BaCaCoNaN [Imma]
functional: r2SCAN
avg. distance from Ca to its 2 NNs: 2.703 angstrom